Computed values

[B3LYP-D4/C-PCM with no outer waters] [AlCl2(OH)(H2O)3](aq), octahedral coordination, spin singlet: shortest bond length from Al to Cl = 2.303 Å, longest bond length from Al to Cl = 2.315 Å, bond length from Al to hydroxide = 1.791 Å, shortest bond length from Al to water = 1.994 Å, longest bond length from Al to water = 2.029 Å